Computed values

crystal; space group; case; method; remark; result
HfSSe; R3m; sheet, 3 layers; PBE0@PBE; doubtful; conduction band minimum below the vacuum level 5.43 eV
Na2CuF4; P21/c; neutral F vacancy (3-fold site), 28-atom cell, from the pure elements; DFT (PBEsol); -; energy of formation 3.18 eV